With DFT-r2SCAN, we obtain for BaZnSnS$_{4}$ [Fdd2] (remark: signs depend on the cell's orientation) a second-order non-linear optical coefficient d32 of 9.36 pm/V, a second-order non-linear optical coefficient d33 of -8.25 pm/V and a second-order non-linear optical coefficient d31 of -6.28 pm/V.
Calculations on Mo$_{2}$SeS$_{3}$ [P3m1] (temp. 300 K) with r²SCAN+rVV10 yield a lattice thermal conductivity κ$_{L}$ in the a direction of 82 W/mK, a κ$_{lat}$ (b axis) of 82 W/mK and a lattice thermal conductivity κ$_{l}$ in the c direction of 1.8 W/mK.
With HSE06 + spin-orbit coupling, we obtain for conduction-band electrons in Mg$_{4}$Se$_{3}$S [Pm$\bar{3}$m] a S (600 K, doping 1e+18 cm⁻³) of -453 uV/K, a S (600 K, doping 1e+19 cm⁻³) of -264 uV/K and a S (600 K, doping 1e+20 cm⁻³) of -130 uV/K.
Calculations on Sr2Sn3O8 [C2/m] with DFT-r2SCAN yield a phonon free energy at 50 K of 62 meV atom⁻¹, a phonon free energy at 100 K of 61 meV atom⁻¹, a phonon free energy at 200 K of 51 meV atom⁻¹, a phonon free energy at 298 K of 33 meV atom⁻¹, a phonon free energy at 600 K of -57 meV atom⁻¹ and a phonon free energy at 1000 K of -232 meV atom⁻¹.
With DFT-r2SCAN, we obtain for BiCuO$_{3}$ [P2$_{1}$/c] (temp. 600 K) a lattice thermal conductivity κ$_{L}$ of 1.7 W/mK, an isotopically pure lattice thermal conductivity of 1.7 W/mK, a lattice thermal conductivity at a grain size of 100 nm of 1.4 W/mK, a lattice thermal diffusivity of 0.60 mm²/s, a C$_{V}$ per unit volume of 2.85 MJ/(m³ K) and a specific-heat-weighted anharmonic phonon linewidth in percent of frequency of 4.3.
With DFT-r2SCAN, we obtain for Ca$_{2}$AlTiSi$_{2}$O$_{9}$F [P1] (temp. 600 K) a third-order force as a percentage of the second-order force for classical thermal displacements of 19, a percentage contribution of four-phonon processes to the scattering of heat-carrying phonons of 20 and a percentage contribution of tunneling to thermal conductivity of 41.
Calculations on conduction-band electrons in Cu$_{2}$B$_{2}$SeS$_{3}$ [C2] with HSE06 + spin-orbit coupling yield a S (900 K, doping 1e+18 cm⁻³) of -570 uV/K, a S (900 K, doping 1e+19 cm⁻³) of -375 uV/K, a S (900 K, doping 1e+20 cm⁻³) of -205 uV/K and a S (900 K, doping 1e+21 cm⁻³) of -88 uV/K.
Calculations on monocelsian (BaAl$_{2}$Si$_{2}$O$_{8}$) with DFT-r2SCAN yield a 1D u$_{rms}$(Ba) at 298 K of 0.102 Å, a 1D u$_{rms}$(Al) at 298 K of 0.076 Å, a 1D u$_{rms}$(Si) at 298 K of 0.075 Å and a 1D u$_{rms}$(O) at 298 K of 0.105 Å.
With DFT-r2SCAN, we obtain for La4NS3Cl3 [P63mc] a convex hull distance ΔE$_{hull}$ of 0.0 meV atom⁻¹, an atomization energy per atom of 5.59 eV per atom and a density ρ of 4.71 g/cm³.
With r²SCAN + spin-orbit coupling, we obtain for conduction-band electrons in MgHg$_{2}$Te$_{3}$ [Cmc2$_{1}$] (remark: The undoped crystal's own electrons and holes change the coefficient by 10 μV/K or more up to 10¹⁸ per cm³ at 900 K, and the second set's often at heavier doping and lower temperature too. Those values hang on the gap, and on giving electrons and holes the same relaxation time. r2SCAN usually makes a gap too narrow. HSE06 gives these bands a gap of 0.83 eV) a S (600 K, doping 1e+18 cm⁻³) of -262 uV/K and a S (600 K, doping 1e+19 cm⁻³) of -108 uV/K.
Calculations on SrGe(BO3)2 [R-3] with DFT-r2SCAN yield a V/N of 10.8 Å^3/atom.
With r²SCAN + spin-orbit coupling, we obtain for positive charge carriers (holes) in Sr$_{3}$CaO$_{4}$ [Pm$\bar{3}$m] a S (600 K, doping 1e+18 cm⁻³) of 835 uV/K, a S (600 K, doping 1e+19 cm⁻³) of 637 uV/K, a S (600 K, doping 1e+20 cm⁻³) of 441 uV/K and a S (600 K, doping 1e+21 cm⁻³) of 256 uV/K.